La2NiO3(O2) in Cc
functional: r2SCAN+U
calculated band gap: 2.93 eV